Y2MnTe4 (Fd-3m, cubic) by r²SCAN+rVV10 => distance to the next valence band of its spin 0.00 eV
LiBaLaCl6 (P-31c, trigonal) by r²SCAN+rVV10 => distance to the next valence band 0.00 eV
Rb3TcN3 (P21/c, monoclinic) by DFT (r2SCAN) => volume 21.8 Å³ per atom
LaScIn2 (P4/mmm, tetragonal) by DFT (r2SCAN) => plasma frequency 3.53 eV, rms Fermi velocity 4.65 ×10⁵ m/s, resistivity times mean free path 20.6 ×10⁻¹⁶ Ω m², lowest plasma frequency 2.93 eV, highest plasma frequency 3.80 eV, resistivity times mean free path along best axis 17.8 ×10⁻¹⁶ Ω m²
VNi5Ga4 (P4/mmm) by DFT (r2SCAN) => permittivity at 633 nm (ε1) -1.6, permittivity at 633 nm (ε2) 15
WFe4Ru (F-43m) by DFT (r2SCAN) => interband ε2 (0.5 eV) 105, interband ε2 (0.75 eV) 68, interband ε2 (1 eV) 35, interband ε2 (1.25 eV) 33, interband ε2 (1.5 eV) 37, interband ε2 (2 eV) 40
SnW(PO4)2 (C2/m, monoclinic) by r²SCAN+U => mean spins with what they induce (W) 2 μB
Mg2Pt3O8 (C2/m, monoclinic) by DFT (r2SCAN) => gap slope with pressure 12.5 meV/GPa, calculated gap slope with log volume -1.59 eV, calculated least direct gap slope with log volume -1.14 eV, hydrostatic bulk modulus 127 GPa
SrMnNpO5 (P-1, triclinic) by r²SCAN+U => mean Bader basin volume (Sr) 17.3 Å³, mean Bader basin volume (Mn) 12.3 Å³, mean Bader basin volume (Np) 14.1 Å³, mean Bader basin volume (O) 15.6 Å³
Zn2MnTe3 (P3m1, trigonal) by r²SCAN+rVV10 => electron mass (in the ab plane) 1.1 m_e, electron mass (along c) 2.6 m_e
Y6NiPd2 (P21/c, monoclinic) by DFT (r2SCAN) => magnetisation 0.044 T, spin polarisation at Fermi level 7 %
Sr2LaIr (Amm2) by r²SCAN+rVV10 => unscreened plasma energy of free electrons 2.37 eV, least unscreened plasma energy over polarisations 1.74 eV, lowest plasmon 9.94 eV, plasmonic quality −ε1/ε2 at 633 nm 0.11, sunlight absorbed by an opaque piece 45 %, daylight through a 10 nm film 33 %
Sr2Pd3Al5 (Ibam) by DFT (r2SCAN) => absorption of a small sphere in water (400 to 700 nm) 30 μm²/μm³, absorption of a small sphere in water (700 to 1350 nm) 4.1 μm²/μm³
La3SnSb2 (Immm) by r²SCAN+rVV10 => interband ε2 (3 eV) 9.4, interband ε2 (5 eV) 9.1
Sr2LaAl2Sb4 (C2/m) by r²SCAN+rVV10 => interband ε2 (3 eV) 15, interband ε2 (5 eV) 9.5
BaCa2Mg (P4mm, tetragonal) by DFT (r2SCAN) => interband ε2 (3 eV) 3.8, interband ε2 (5 eV) 2.3
CaYV2O6 (Pc, monoclinic) by hybrid DFT (HSE06) => calculated band gap 1.94 eV
Fe2Ni2Cu (C2/m) by DFT (r2SCAN) => net magnetic moment 1.43 μB per atom
ScAg2Zn9 (R-3m, rhombohedral) by DFT (r2SCAN) => interband ε2 (0.5 eV) 86, interband ε2 (0.75 eV) 50, interband ε2 (1 eV) 41, interband ε2 (1.25 eV) 43, interband ε2 (1.5 eV) 32, interband ε2 (2 eV) 28
Sr3Au9Ge2 (Pnnm, orthorhombic) by DFT (r2SCAN) => mean Bader charge (Sr) 1.46 e, mean Bader charge (Au) -0.53 e, mean Bader charge (Ge) 0.20 e
LaMg3Bi3 (R-3) by hybrid DFT (HSE06) => calculated band gap 1.04 eV
Ba4PtGa4 (P42/nmc, tetragonal) by DFT (r2SCAN) => colour CIELAB (L*) 78, colour CIELAB (a*) -2, colour CIELAB (b*) 0.00, colour CIELAB (C*) 2
LaNb8O14 (Pbam) by DFT (r2SCAN) => mean Bader basin volume (La) 18.9 Å³, mean Bader basin volume (Nb) 11.3 Å³, mean Bader basin volume (O) 12.4 Å³
Mg15Ti (P-6m2, hexagonal) by DFT (r2SCAN) => nearest neighbours (Mg–Ti) 3.08 Å, nearest neighbours (Mg–Mg) 3.10 Å